Calculated properties

Formula	Space group	System	Theory	Remark	Result
gaseous MgCpCl	-	name: chloro(cyclopentadienyl)magnesium	ωB97M-V//ωB97X-D3(BJ)	not checked against measurements	vertical ionization energy 9.28 eV; adiabatic ionization energy 8.81 eV; adiabatic electron affinity 0.20 eV; anion vertical detachment energy 1.02 eV
hydroxylated α-Al2O3(0001), with 15.3 bridging OH per nm²	-	surface O atom (bonded to H and 2 Al, and to Al of the adsorbate; donating 2 H bonds to O; 0.1 Å above the adsorbate-free surface's top heavy atom) beside intact adsorbed AlH3(NEtMe2), coverage 0.73 per nm²	r2SCAN+rVV10	-	bond length O-H 0.98 Å; shortest bond length O-Al 1.89 Å; longest bond length O-Al 2.09 Å; bond length O-Al (to the adsorbate) 1.99 Å; shortest hydrogen-bond length from H to its acceptor (donated to O) 2.02 Å
rutile TiO2	P42/mnm	Ni on Ti's site, charge +1, spin 1/2, about C1 symmetry, nucleus: O with 1 Ni at 1.85 Å and 2 Ti at 2.19 to 2.24 Å, with the most spin	HSE06 hybrid DFT	this charge is never the stable one; the ground state is unsure	net p spin on the atom (in its PAW sphere) 0.740 electrons
two MoSSe layers sliding from AbA BcB to AbA CaC stacking, the top one S-Mo-Se and the bottom one Se-Mo-S from below	-	biaxial strain ε = +4%, site order: bottom to top, uppercase = anion	DFT-LDA	the same calculation in r2SCAN+rVV10 missed its lab check; rough, as the gap is nearly or fully closed	width of a shear domain wall (Frenkel-Kontorova model) 2.97 nm
diamond cubic Si	-	interstitial O atom neighboring Te on a lattice site, charge +1, spin 1/2, about Cs symmetry, nucleus: O with 2 Si at 1.60 to 1.63 Å, part of the defect, 4.02 Å from the atom with the most spin	r2SCAN on HSE06 geometries	probably depends on the cell's size; in a test radical the isotropic part was over 25% off the all-electron value	isotropic ¹⁷O hyperfine coupling a -0.01 MHz; axial ¹⁷O hyperfine coupling b (A∥ = a + 2b) -0.64 MHz
7-cation-layer free-standing (0001) slab of hexagonal wurtzite AlN (P63mc)	-	2×2 cell, adsorbates: OH⁻ (positive face) and H⁺ (negative face), coverage 3 per 33 Å² on each face	r2SCAN on r2SCAN+rVV10 geometries	not checked against measurements; the bare film is only metastable	energy change from the bare film (per pair of charges put on the faces, taking up H2O, negative if favorable) -5.583 eV
amorphous indium gallium zinc oxide with an atomic ratio of In:Ga:Zn = 2:3:1	-	O atom (bonded to 1 Ga and 2 Zn; 3.01 Å from the defect) at interstitial H (charge +1; as a hydroxyl; nearest metals Ga at 2.6 Å, Zn at 2.6 Å, In at 2.7 Å, In at 2.7 Å and In at 2.7 Å)	r2SCAN meta-GGA	not checked against measurements; a learned potential made the glass; the structure isn't a minimum in HSE06; includes a lasting rearrangement of the glass; without the cell's charged background, about 0.2 eV higher per unit of positive charge; with the core hole its sign may differ	initial-state O 1s binding-energy shift (relative to its element's mean in the defect-free film) -0.59 eV; initial-state O 1s binding-energy shift (relative to the same atom without the defect) 0.23 eV
hydroxylated monoclinic ZrO2(001), with 7.5 bridging OH per nm²	-	band of the O-H stretch of OH bonded to two Zr (one mode per cell) at the reacting site after the step O-H* + HfCl4 → O-HfCl3* + HCl, 1.1 nm² cell	r2SCAN+rVV10	the product may have lower forms	mean length of the stretching bonds 0.961 Å; Cartesian force constant between the bond's two atoms (along the bond) 49.8 eV/Å²
wurtzite ZnO	P6$_{3}$mc	O monovacancy neighboring a Li substitutional on Zn, charge 0, spin 1/2, about Cs symmetry, nucleus: Zn with 3 O at 1.93 to 1.94 Å, 3.27 Å from the atom with the most spin	DD-PBE0 on HSE06 geometries	this charge is never the stable one; the isotropic part lacks core polarization	isotropic ⁶⁷Zn hyperfine coupling a 88.0 MHz; axial ⁶⁷Zn hyperfine coupling b (A∥ = a + 2b) 6.29 MHz
adsorbate-free Nb(110) surface	-	ordered monolayer of the carboxylic acid C19H38O2 (R-COOH → RCOO* + ½ H2, R = octadecyl)	BEEF-vdW on rev-vdW-DF2 geometries	not checked against measurements; a small difference, which magnifies errors; at one density or more, a carboxylate has bent over, and binds through its carbon too	reaction energy per added molecule (on going from 3.72 to 4.34 per nm², negative if favourable) -3.8 eV; reaction energy per added molecule (on going from 4.34 to 5.21 per nm², negative if favourable) -0.2 eV
a-InZnO (In:Zn = 1:5)	-	O atom (bonded to 1 In and 3 Zn; 2.44 Å from the defect) at an O vacancy with one H 2.2 Å away (charge -1; as H on metal; the missing O was bonded to 4 Zn; the metals nearest to the vacant site are Zn at 1.6 Å, Zn at 1.6 Å, Zn at 1.9 Å, Zn at 2.3 Å and Zn at 3.4 Å)	r2SCAN meta-GGA	such values missed their lab check; a learned potential made the glass; it may ionize in a larger cell; metals trap two of the electrons, and in HSE06 such forms are almost never as stable as charge +1	quadrupole coupling C_Q of ¹⁷O 2.77 MHz; field-gradient asymmetry η 0.38
GaN(0001) with 0.75 ML F (relative to top-layer Ga)	-	reaction GaBr2* + F* + SiBr4(g) → GaBr3* + SiFBr3(g) at a top Ga atom (originally bonded to 3 N and 3 F), 1.40 nm² surface cell	HSE06-D3(BJ)//r2SCAN+rVV10	not checked against measurements; a state may be metastable; the polar slab has an unscreened field	reaction energy of the ligand's uptake -1.17 eV